Calculated properties

## Zr₃Ge₃N₈ in R3, rhombohedral
PET-OMat-S (machine-learned potential) results
min. optical phonon freq. at Γ (imag. as negative): 91.04 1/cm

## sodium lanthanum hafnium oxide NaLaHf₂O₆ in I-42m, tetragonal
MACE-MPA-0 (machine-learned potential) results
min. optical phonon freq. at Γ (imag. as negative): -125.3 1/cm

## 1T-PtSe2 in P-3m1, at 3 GPa
vdW-DF-cx results
min. optical phonon freq. at Γ (imag. as negative): 171.9 1/cm

## zinc telluride ZnTe in P6₃mc, hexagonal
GGA-PBEsol results
min. optical phonon freq. at Γ (imag. as negative): 38.61 1/cm

## Cd₂AgIn intermetallic in F-43m, cubic
GGA-PBEsol results
min. optical phonon freq. at Γ (imag. as negative): 64.58 1/cm

## ScCu2 in I4/mmm
PET-MAD-S 1.6 (machine-learned potential) results
min. optical phonon freq. at Γ (imag. as negative): 159.0 1/cm

## FePtCo₆ intermetallic in Cmcm, orthorhombic
PET-OMat-S (machine-learned potential) results
min. optical phonon freq. at Γ (imag. as negative): 98.33 1/cm

## tungsten selenide WSe₂, atomically thin sheet
MACE-MPA-0 (machine-learned potential) results
min. optical phonon freq. at Γ (imag. as negative): 155.1 1/cm

## BaSiN2 in P3m1
MACE-MPA-0+D3(BJ) (machine-learned potential) results
min. optical phonon freq. at Γ (imag. as negative): 112.4 1/cm

## Bi₄O₃Te₃, atomically thin sheet
PET-OMat-S+D3(BJ) (machine-learned potential) results
min. optical phonon freq. at Γ (imag. as negative): -66.85 1/cm

## ZnHgSSe in P3m1, trigonal
GGA-PBEsol results
min. optical phonon freq. at Γ (imag. as negative): 34.14 1/cm

## Co₅Pt₂Cu intermetallic in P3m1, trigonal
EAM (force field) results
min. optical phonon freq. at Γ (imag. as negative): 35.15 1/cm

## scandium lead tantalum oxide ScPb₂TaO₆ in Amm2, orthorhombic
PET-OMat-S (machine-learned potential) results
min. optical phonon freq. at Γ (imag. as negative): 44.03 1/cm

## Ta₆PtAl intermetallic in P-4m2, tetragonal
PET-OMat-S (machine-learned potential) results
min. optical phonon freq. at Γ (imag. as negative): 53.62 1/cm

## Cu₄GaAl₇ intermetallic in R3m, rhombohedral
MACE-MPA-0 (machine-learned potential) results
min. optical phonon freq. at Γ (imag. as negative): 64.73 1/cm

## alpha-Y
GGA-PBE results
min. optical phonon freq. at Γ (imag. as negative): 87.82 1/cm